At the HSE06 on r²SCAN geometries level, an O atom (bonded to 2 In and 2 Zn; 2.76 Å from the defect) at an O vacancy (charge 0; the missing O was bonded to 2 In and 2 Zn; nearest metals In at 1.9 Å, In at 1.9 Å, Zn at 2.2 Å, Zn at 2.3 Å and Ga at 3.4 Å) in amorphous InGaZnO4 (cooled at 3 K/ps) (remark: such values missed their lab check; a learned potential made the glass) shows an electric quadrupole coupling constant C_Q of the O-17 nucleus of 2.79 MHz.
At the HSE06 on r²SCAN geometries level, an O atom (bonded to 3 Ga; 2.82 Å from the defect) at an O vacancy holding one H (charge -1; as H on metal; the missing O was bonded to 3 Ga; nearest metals Ga at 1.8 Å, Ga at 1.8 Å, Ga at 2.6 Å, Ga at 3.4 Å and Ga at 3.5 Å) in amorphous InGaO_x (In/Ga = 1/5) (remark: such values missed their lab check; a learned potential made the glass; metals trap two of the electrons, and in HSE06 such forms are almost never as stable as charge +1; includes a lasting rearrangement of the glass) shows an electric quadrupole coupling constant C_Q of the O-17 nucleus of 5.69 MHz.
At the r2SCAN level, an O atom (bonded to 1 Ga and 2 Zn at 1.85 to 1.93 Å) in amorphous Ga-Zn oxide (Ga:Zn = 1:5) (defect-free, quenched sample 6) (remark: such values missed their lab check; a learned potential made the glass) shows an electric quadrupole coupling constant C_Q of the O-17 nucleus of 3.38 MHz and an EFG asymmetry parameter η of 0.22.
According to r2SCAN, an O atom (bonded to 3 In and 1 Zn at 2.11 to 2.15 Å) in non-crystalline In–Ga–Zn oxide with [In]:[Ga]:[Zn] = 3:2:1 (quenched, defect-free, sample ID 4) (remark: such values missed their lab check; a learned potential made the glass) has an electric quadrupole coupling constant C_Q of the O-17 nucleus of 2.84 MHz and an EFG asymmetry parameter η of 0.82.
At the LAK on r²SCAN geometries level, an O atom (bonded to 1 In and 3 Zn; 3.26 Å from the defect) at an O vacancy (charge 0; the missing O was bonded to 4 Zn; nearest metals Zn at 1.6 Å, Zn at 1.7 Å, Zn at 1.8 Å, Zn at 2.5 Å and In at 3.0 Å) in amorphous InZnO_x (In/Zn = 1/5) (remark: such values missed their lab check; a learned potential made the glass; it may ionize in a larger cell; the sign means little, as η is near 1) shows an electric quadrupole coupling constant C_Q of the O-17 nucleus of 2.03 MHz.
At the LAK on r²SCAN geometries level, an O atom (bonded to 2 In and 2 Zn; 2.77 Å from the defect) at interstitial H (charge +1; as a hydroxyl; nearest metals Zn at 2.4 Å, Zn at 2.5 Å, In at 2.7 Å, In at 2.7 Å and Zn at 3.0 Å) in amorphous In-Zn oxide (In:Zn = 1:2) (remark: such values missed their lab check; a learned potential made the glass) shows an electric quadrupole coupling constant C_Q of the O-17 nucleus of -3.46 MHz.
According to LAK on r²SCAN geometries, an O atom (bonded to 1 In and 2 Ga; 2.61 Å from the defect) at an O vacancy (charge 0; the missing O was bonded to 1 In and 2 Ga; nearest metals In at 1.6 Å, Ga at 1.7 Å, Ga at 2.2 Å, Zn at 3.4 Å and Zn at 3.5 Å) in non-crystalline In–Ga–Zn oxide with [In]:[Ga]:[Zn] = 2:1:1 (remark: such values missed their lab check; a learned potential made the glass) has an electric quadrupole coupling constant C_Q of the O-17 nucleus of 4.68 MHz.
According to r2SCAN, an O atom (bonded to 1 In and 2 Ga; 3.38 Å from the defect) at an O vacancy (charge +2; the missing O was bonded to 3 In and 1 Ga; nearest metals Ga at 1.8 Å, In at 2.1 Å, In at 2.1 Å, In at 2.6 Å and Ga at 3.8 Å) in amorphous InGaO_x (In/Ga = 2/1) (remark: such values missed their lab check; a learned potential made the glass; includes a lasting rearrangement of the glass) has an electric quadrupole coupling constant C_Q of the O-17 nucleus of 5.16 MHz and an EFG asymmetry parameter η of 0.29.
According to LAK on r²SCAN geometries, an O atom (bonded to 1 In, 1 Ga and 1 Zn; 2.84 Å from the defect) at an O vacancy holding one H (charge -1; as H on metal; the missing O was bonded to 2 In, 1 Ga and 1 Zn; nearest metals Ga at 2.1 Å, In at 2.2 Å, Zn at 2.2 Å, In at 2.4 Å and Zn at 3.2 Å) in amorphous In-Ga-Zn oxide (In:Ga:Zn = 1:3:2) (remark: such values missed their lab check; a learned potential made the glass; it may ionize in a larger cell; metals trap two of the electrons, and in HSE06 such forms are almost never as stable as charge +1) has an electric quadrupole coupling constant C_Q of the O-17 nucleus of 3.14 MHz.
According to r2SCAN, an O atom (bonded to 3 Ga; 3.87 Å from the defect) at interstitial H (charge -1; as H on metal; nearest metals Ga at 1.6 Å, Ga at 2.0 Å, Ga at 2.7 Å, Ga at 2.9 Å and Ga at 2.9 Å) in am-Ga$_2$O$_3$ (remark: such values missed their lab check; a learned potential made the glass; usually not the lowest form at this charge) has an electric quadrupole coupling constant C_Q of the O-17 nucleus of 4.21 MHz and an EFG asymmetry parameter η of 0.82.
According to HSE06 on r²SCAN geometries, an O atom (bonded to 2 In and 1 Ga; 3.46 Å from the defect) at an O vacancy holding one H (charge -1; as H on metal; the missing O was bonded to 1 In and 2 Ga; nearest metals Ga at 1.7 Å, Ga at 1.9 Å, In at 2.2 Å, In at 3.2 Å and Ga at 3.5 Å) in amorphous InGaO_x (In/Ga = 1/2) (remark: such values missed their lab check; a learned potential made the glass; the structure isn't a minimum in HSE06; metals trap two of the electrons, and in HSE06 such forms are almost never as stable as charge +1) has an electric quadrupole coupling constant C_Q of the O-17 nucleus of 5.45 MHz.
According to HSE06 on r²SCAN geometries, an O atom (bonded to 3 In; to 4 In without the defect; 2.77 Å from the defect) at an O vacancy (charge +2; the missing O was bonded to 4 In; nearest metals In at 2.4 Å, In at 2.4 Å, In at 2.6 Å, In at 2.7 Å and In at 3.6 Å) in amorphous In-Zn oxide (In:Zn = 5:1) (remark: such values missed their lab check; a learned potential made the glass) has an electric quadrupole coupling constant C_Q of the O-17 nucleus of -3.24 MHz.
At the LAK on r²SCAN geometries level, an O atom (bonded to 2 In, 1 Ga and 1 Zn; 3.55 Å from the defect) at an O vacancy (charge +2; the missing O was bonded to 2 In, 1 Ga and 1 Zn; nearest metals In at 2.0 Å, Zn at 2.0 Å, In at 2.4 Å, Ga at 2.6 Å and Ga at 3.6 Å) in non-crystalline In–Ga–Zn oxide with [In]:[Ga]:[Zn] = 2:3:1 (remark: such values missed their lab check; a learned potential made the glass) shows an electric quadrupole coupling constant C_Q of the O-17 nucleus of 2.85 MHz.
According to HSE06 on r²SCAN geometries, an O atom (bonded to 4 In; 3.39 Å from the defect) at an O vacancy with one H 4.0 Å away (charge -1; as H on metal; the missing O was bonded to 4 In; the metals nearest to the vacant site are In at 1.7 Å, In at 1.9 Å, In at 2.0 Å, Zn at 3.7 Å and Ga at 3.8 Å) in non-crystalline In–Ga–Zn oxide with [In]:[Ga]:[Zn] = 4:1:1 (remark: such values missed their lab check; a learned potential made the glass; metals trap two of the electrons, and in HSE06 such forms are almost never as stable as charge +1) has an electric quadrupole coupling constant C_Q of the O-17 nucleus of -2.74 MHz.
According to HSE06 on r²SCAN geometries, an O atom (bonded to 3 Ga; 3.63 Å from the defect) at interstitial H (charge +1; as a hydroxyl; nearest metals Ga at 2.5 Å, Ga at 2.6 Å, Ga at 3.1 Å, Ga at 3.4 Å and Ga at 3.5 Å) in amorphous Ga-Zn oxide (Ga:Zn = 5:1) (remark: such values missed their lab check; a learned potential made the glass) has an electric quadrupole coupling constant C_Q of the O-17 nucleus of 6.22 MHz.
At the LAK on r²SCAN geometries level, an O atom (bonded to 2 Ga and 1 Zn; 3.78 Å from the defect) at interstitial H (charge -1; as H on metal; nearest metals In at 1.9 Å, In at 2.1 Å, Ga at 2.8 Å, In at 3.0 Å and Ga at 3.0 Å) in non-crystalline In–Ga–Zn oxide with [In]:[Ga]:[Zn] = 1:4:1 (remark: such values missed their lab check; a learned potential made the glass; usually not the lowest form at this charge) shows an electric quadrupole coupling constant C_Q of the O-17 nucleus of 3.72 MHz.
At the r2SCAN level, an O atom (bonded to 2 In and 1 Ga; 2.83 Å from the defect) at interstitial H (charge -1; as a hydroxyl; nearest metals Zn at 2.4 Å, Ga at 2.5 Å, Ga at 2.5 Å, Ga at 2.6 Å and Zn at 3.3 Å) in non-crystalline In–Ga–Zn oxide with [In]:[Ga]:[Zn] = 2:1:3 (remark: such values missed their lab check; a learned potential made the glass; metals trap two of the electrons, and in HSE06 such forms are almost never as stable as charge +1; includes a lasting rearrangement of the glass; the sign means little, as η is near 1) shows an electric quadrupole coupling constant C_Q of the O-17 nucleus of -5.04 MHz and an EFG asymmetry parameter η of 0.93.
According to LAK on r²SCAN geometries, an O atom (bonded to 3 In and 1 Zn; 3.96 Å from the defect) at an O vacancy with one H 3.9 Å away (charge +1; as H on metal; the missing O was bonded to 1 In and 3 Zn; the metals nearest to the vacant site are Zn at 2.0 Å, Zn at 2.1 Å, Zn at 2.4 Å, In at 2.5 Å and In at 3.0 Å) in amorphous In-Ga-Zn oxide (In:Ga:Zn = 3:1:1) (remark: such values missed their lab check; a learned potential made the glass) has an electric quadrupole coupling constant C_Q of the O-17 nucleus of -2.12 MHz.
According to r2SCAN, an O atom (bonded to 2 In and 1 Ga; 3.17 Å from the defect) at an O vacancy holding one H (charge +1; as H on metal; the missing O was bonded to 1 In and 2 Ga; nearest metals Ga at 1.6 Å, In at 2.2 Å, Ga at 2.8 Å, In at 3.4 Å and Ga at 3.6 Å) in amorphous InGaO_x (In/Ga = 1/1) (remark: such values missed their lab check; a learned potential made the glass; includes a lasting rearrangement of the glass) has an electric quadrupole coupling constant C_Q of the O-17 nucleus of 5.20 MHz and an EFG asymmetry parameter η of 0.18.
According to r2SCAN, an O atom (bonded to 4 Zn at 1.89 to 2.02 Å) in amorphous InZnO_x (In/Zn = 2/1) (quenched, defect-free, sample ID 3) (remark: such values missed their lab check; a learned potential made the glass) has an electric quadrupole coupling constant C_Q of the O-17 nucleus of 2.07 MHz and an EFG asymmetry parameter η of 0.59.
At the LAK on r²SCAN geometries level, an O atom (bonded to 1 Ga and 2 Zn; 3.77 Å from the defect) at interstitial H (charge -1; as a hydroxyl; nearest metals Ga at 2.2 Å, Ga at 2.2 Å, Zn at 2.4 Å, Ga at 2.9 Å and Ga at 3.1 Å) in amorphous Ga-Zn oxide (Ga:Zn = 2:1) (remark: such values missed their lab check; a learned potential made the glass; metals trap two of the electrons) shows an electric quadrupole coupling constant C_Q of the O-17 nucleus of 4.32 MHz.
At the HSE06 on r²SCAN geometries level, an O atom (bonded to 4 In; 3.95 Å from the defect) at interstitial H (charge -1; as H on metal; nearest metals In at 1.8 Å, In at 1.9 Å, In at 3.0 Å, In at 3.1 Å and In at 3.1 Å) in amorphous InGaO_x (In/Ga = 3/1) (remark: such values missed their lab check; a learned potential made the glass; usually not the lowest form at this charge) shows an electric quadrupole coupling constant C_Q of the O-17 nucleus of -1.34 MHz.
At the LAK on r²SCAN geometries level, an O atom (bonded to 1 Ga and 3 Zn; 3.68 Å from the defect) at an O vacancy (charge +2; the missing O was bonded to 1 In, 2 Ga and 1 Zn; nearest metals In at 2.2 Å, Ga at 2.3 Å, Ga at 2.3 Å, Zn at 2.4 Å and Ga at 3.2 Å) in non-crystalline In–Ga–Zn oxide with [In]:[Ga]:[Zn] = 1:2:1 (remark: such values missed their lab check; a learned potential made the glass; includes a lasting rearrangement of the glass) shows an electric quadrupole coupling constant C_Q of the O-17 nucleus of -3.23 MHz.
At the r2SCAN level, an O atom (bonded to 4 Zn; 3.70 Å from the defect) at interstitial H (charge -1; as a hydroxyl; nearest metals In at 2.4 Å, In at 2.5 Å, Zn at 2.6 Å, Zn at 2.8 Å and In at 3.0 Å) in amorphous InZnO_x (In/Zn = 1/3) (remark: such values missed their lab check; a learned potential made the glass; it may ionize in a larger cell; metals trap two of the electrons, and in HSE06 such forms are almost never as stable as charge +1) shows an electric quadrupole coupling constant C_Q of the O-17 nucleus of 3.12 MHz and an EFG asymmetry parameter η of 0.23.
At the r2SCAN level, an O atom (bonded to 3 In and 1 Zn; 3.52 Å from the defect) at interstitial H (charge +1; as a hydroxyl; nearest metals Ga at 2.4 Å, In at 2.6 Å, In at 2.8 Å, In at 2.9 Å and Zn at 3.2 Å) in non-crystalline In–Ga–Zn oxide with [In]:[Ga]:[Zn] = 10:1:1 (remark: such values missed their lab check; a learned potential made the glass; includes a lasting rearrangement of the glass) shows an electric quadrupole coupling constant C_Q of the O-17 nucleus of -2.32 MHz and an EFG asymmetry parameter η of 0.87.
According to r2SCAN, an O atom (bonded to 3 In and 1 Zn; 3.54 Å from the defect) at an O vacancy with one H 2.0 Å away (charge -1; as H on metal; the missing O was bonded to 3 In; the metals nearest to the vacant site are In at 1.7 Å, In at 1.7 Å, In at 2.2 Å, Ga at 3.6 Å and Ga at 3.6 Å) in non-crystalline In–Ga–Zn oxide with [In]:[Ga]:[Zn] = 3:1:2 (remark: such values missed their lab check; a learned potential made the glass; metals trap two of the electrons, and in HSE06 such forms are almost never as stable as charge +1) has an electric quadrupole coupling constant C_Q of the O-17 nucleus of -1.62 MHz and an EFG asymmetry parameter η of 0.78.
At the r2SCAN level, an O atom (bonded to 2 In and 2 Zn; 3.74 Å from the defect) at an O vacancy with one H 3.3 Å away (charge -1; as H on metal; the missing O was bonded to 2 In and 2 Zn; the metals nearest to the vacant site are In at 1.6 Å, Zn at 1.8 Å, Zn at 2.0 Å, Zn at 2.3 Å and Zn at 3.6 Å) in amorphous In-Ga-Zn oxide (In:Ga:Zn = 5:1:6) (remark: such values missed their lab check; a learned potential made the glass; it may ionize in a larger cell; metals trap two of the electrons, and in HSE06 such forms are almost never as stable as charge +1) shows an electric quadrupole coupling constant C_Q of the O-17 nucleus of 3.02 MHz and an EFG asymmetry parameter η of 0.16.
According to HSE06 on r²SCAN geometries, an O atom (neighbours Zn at 1.93 Å (which has 4 O), Zn at 1.98 Å (4 O), Zn at 2.05 Å (5 O), Zn at 2.15 Å (4 O); 2.5 Å from the defect) at interstitial H (charge -1; as H on metal; nearest metals Zn at 1.6 Å, Zn at 1.7 Å, Zn at 2.0 Å, Zn at 2.7 Å and Zn at 3.4 Å) in amorphous Ga-Zn oxide (Ga:Zn = 1:2) (remark: such values missed their lab check; a learned potential made the glass; usually not the lowest form at this charge) has an electric quadrupole coupling constant C_Q of the O-17 nucleus of -3.16 MHz and an EFG asymmetry parameter η of 0.83.
At the HSE06 on r²SCAN geometries level, an O atom (bonded to 1 In, 2 Ga and 1 Zn; 3.97 Å from the defect) at interstitial H (charge +1; as a hydroxyl; nearest metals Zn at 2.4 Å, Zn at 2.4 Å, Zn at 2.5 Å, In at 2.8 Å and Ga at 2.8 Å) in non-crystalline In–Ga–Zn oxide with [In]:[Ga]:[Zn] = 1:3:6 (remark: such values missed their lab check; a learned potential made the glass; includes a lasting rearrangement of the glass) shows an electric quadrupole coupling constant C_Q of the O-17 nucleus of -2.09 MHz.
According to r2SCAN, an O atom (bonded to 2 In, 1 Ga and 1 Zn; to 1 In, 1 Ga and 1 Zn without the defect; 3.39 Å from the defect) at an O vacancy (charge 0; the missing O was bonded to 1 In, 1 Ga and 1 Zn; nearest metals Ga at 1.7 Å, Zn at 1.9 Å, In at 2.4 Å, Zn at 3.0 Å and Zn at 3.5 Å) in amorphous In-Ga-Zn oxide (In:Ga:Zn = 4:2:3) (remark: such values missed their lab check; a learned potential made the glass) has an electric quadrupole coupling constant C_Q of the O-17 nucleus of -2.38 MHz and an EFG asymmetry parameter η of 0.72.
At the r2SCAN level, an O atom (bonded to 1 In and 3 Zn; 2.86 Å from the defect) at an O vacancy holding one H (charge -1; as H on metal; the missing O was bonded to 1 In, 1 Ga and 1 Zn; nearest metals Ga at 1.8 Å, Zn at 1.9 Å, Zn at 2.5 Å, In at 2.7 Å and Ga at 3.6 Å) in non-crystalline In–Ga–Zn oxide with [In]:[Ga]:[Zn] = 2:1:2 (remark: such values missed their lab check; a learned potential made the glass; it may ionize in a larger cell; metals trap two of the electrons, and in HSE06 such forms are almost never as stable as charge +1) shows an electric quadrupole coupling constant C_Q of the O-17 nucleus of -1.52 MHz and an EFG asymmetry parameter η of 0.74.